Simulation summary

When an Au2BaInZn(100) slab (#119) (6.7-Å-thick slab) is calculated with r²SCAN, the mean distance to the closest neighbouring atom is 2.851 angstrom, the geometric slab thickness excluding atomic radii is 4.684 angstrom and the shortest interatomic contact is 2.670 angstrom.
We ran GGA-PBEsol on a Fe8Pt(100) slab (#139) (12.8-Å-thick slab) and found that its magnetization M is 2.36 Bohr magnetons per atom.
We ran GGA-PBEsol on Pd2Al (Pnma) and found that its a-axis length is 5.380 angstrom, its length of lattice vector b is 4.067 angstrom and its c-axis length is 7.751 angstrom.
When Se12Ta7 (#12) is calculated with HISS, the near-Fermi-level density of states (DOS, window half-width ≈ 0.4 eV) is 0.326 states/eV per atom.